| crystal | space group | case | theory | remark | result |
|---|---|---|---|---|---|
| H-covered 2×2 InN(0001) with adsorbed N adatoms | - | reaction AlCl3(g) + H* → AlCl2* + HCl(g) (exchange with a surface group; the molecule's Cl atom bonds to the surface group's H atom, and the rest of the molecule stays on the surface) at a surface N adatom, cell cross-section 1.30 nm² parallel to the surface | HSE06-D3(BJ)//r2SCAN+rVV10 | not checked against measurements | pre-reaction adsorption energy, negative when bound -3.63 eV; energy of reaction between isolated reactants and isolated products 0.06 eV; energy of the adsorbed products relative to the separated reactants, before desorption -0.41 eV; energy required to desorb the gaseous product 0.47 eV |
| a free-standing (111) film of 6 cation layers cut from polar orthorhombic (Pca21) HfO2 | - | polar axis c, with 1 × (OH⁻ added on the positive face and H⁺ added on the negative face), doped with 2 N for O and 1 O vacancy per 45 Å² cell, dopants in the middle layers | LDA on r2SCAN+rVV10 geometries | not checked against measurements; the doped film is only metastable | N dopant formation energy with NH<sub>3</sub> as the source and H<sub>2</sub>O as the sink 3.117 eV per N |
| Hf<sub>0.5</sub>Zr<sub>0.5</sub>O<sub>2</sub> (polar orthorhombic, No. 29) doped with Y and Ta on 6.25% and 6.25% of the cation sites respectively | - | epitaxially strained to the (001) plane of the polar phase at 0% biaxial strain, in its own lowest-energy orientation, single Hf<sub>14</sub>Zr<sub>14</sub>Y<sub>2</sub>Ta<sub>2</sub>O<sub>64</sub> SQS | r2SCAN | not checked against measurements | energy relative to the polar orthorhombic Pca2_1 film 0.0 meV per formula unit |
| 4H-SiC | P63mc | Re on Si's site, 4H polytype, charge 0, spin 1/2, on the hexagonal site of Si, about Cs symmetry, nucleus: C with 3 Si at 1.88 Å and 1 Re at 2.00 Å, 2.0 Å from the atom with the most spin, mean of 3 alike | PBEsol on HSE06 geometries | a mean over unlike nuclei or directions | carbon-13 contact hyperfine coupling -9.80 MHz; dipolar part of the ¹³C hyperfine interaction, (A∥ − A<sub>iso</sub>)/2 1.73 MHz; net spin within the atom's Voronoi cell 0.029 electrons |
| initially bare tetragonal SrTiO3(001), TiO2-ended, after replacing 7.4 O per nm² by 2 Cl each | - | reaction O(surface) + 2 HCl(g) → 2 Cl(surface) + H2O(g), 1.21 nm² cell | r2SCAN+rVV10 | not checked against measurements; a rebuilt layer, which a real surface needn't reach | average ΔE of reaction over the coverage range from zero to the present coverage -1.18 eV; average ΔE of reaction over the coverage range from 5.0 per nm² to the present coverage -0.45 eV |
| hydroxyl-terminated bixbyite Y<sub>2</sub>O<sub>3</sub>(111) with 3.1 bridging OH groups per square nanometer | - | surface O atom (bonded to H and 3 Y; 0.6 Å below the adsorbate-free surface's top heavy atom) beside reacted hexafluoroacetylacetone (enol) (split into C5HF6O2 (on Y) and H (on O)), surface coverage 0.52 nm⁻² | r2SCAN ΔSCF on r2SCAN+rVV10 geometries | its lab check passed, but had no case like this; other products may be lower | O 1s BE (vs. E<sub>vac</sub> of the adsorbate-free surface, one-point calibration to experiment) 535.62 eV; O 1s chemical shift referenced to the substrate's own O 1s line 2.73 eV; O 1s core-level shift excluding final-state screening, relative to the same line of the substrate 1.48 eV; ΔBE_final(O 1s) vs. substrate peak 1.25 eV |
| pre-reactive complex for the protonolysis reaction GaF<sub>3</sub> + CH<sub>3</sub>SH → Ga(CH<sub>3</sub>S)F<sub>2</sub> + HF in the gas phase | - | multiplicity = 1 | ωB97X-D3(BJ) | - | r_H–F (bond formed during the reaction) 3.05 angstrom; H-F Mayer bond order (bond formed by the reaction) 0.00 |
| bare wurtzite ZnO(10-10) | - | ordered monolayer of the carboxylic acid C12H24O3 (R-COOH → RCOO* + H*, R = 11-hydroxyundecyl, H* on a surface anion), 2.98 molecules per nm², 1 per cell | rev-vdW-DF2 | not checked against measurements | reaction energy per molecule relative to the uncoated surface and gas-phase molecules (negative = favorable) -3.18 eV; SAM formation energy per area vs the unfunctionalized surface and gas-phase precursor (favorable when negative) -9.5 eV/nm² |
| wurtzite AlN | P6<sub>3</sub>mc | N<sub>i</sub>–N<sub>i</sub> center, charge 0, C1 symmetry, local vibrational mode: the 3rd highest of 3 | HSE06 at r2SCAN's lattice | - | harmonic wavenumber 1069 1/cm |
| wurtzite GaN with Sr on 16.7% of the cation sites and Ge on 16.7% of the cation sites | - | stress-free, one quasi-random Ga32Sr8Ge8N48 cell, uniform polarization reversal through the layered hexagonal structure | r2SCAN+rVV10 | this method missed its lab check; real films switch at far lower fields | intrinsic switching field from the maximum slope of the energy path, forward 50.2 MV/cm; intrinsic switching field from the maximum slope of the energy path, backward 50.0 MV/cm |
| otherwise clean Si0.5Ge0.5(001)-2×1, strained to the lattice of Si (−2.0%) | - | reaction PH* → P* + H* (decomposition of an adsorbed fragment; the group's H moves to a surface Si atom that is two bonds from its site) bridging the two atoms of one dimer (Si and Si), 2.36 nm² cell | transition-state theory on RPBE//r2SCAN+rVV10 | r2SCAN+rVV10 missed its lab check on barriers; one random arrangement of the alloy | log10 of the rate coefficient for crossing the barrier, in s⁻¹, at 400 °C 7.3; log10 of the rate coefficient for crossing the barrier, in s⁻¹, at 600 °C 8.5; log10 of the rate coefficient for crossing the barrier, in s⁻¹, at 800 °C 9.4; log10 of the rate coefficient for crossing the barrier, in s⁻¹, at 1000 °C 9.9 |
| Si-Ge bond oxidation in an aqueous medium with HO<sub>2</sub>⁻ as the oxidant (SiGe represented by a Si(GeH<sub>3</sub>)(OH)<sub>2</sub>-GeH<sub>3</sub> cluster) | - | stepwise oxidative pathway, 1 M etchant, 6 added explicit waters | ωB97M-V/C-PCM//B3LYP-D4 | this method missed its lab check; the change with temperature is unreliable; ωB97M-V's barriers for Ge and SiGe are far above those from measured etch rates | log10(k<sub>Eyring</sub>/s⁻¹) per bond at 80 °C with 1 mol/L etchant 8.4 |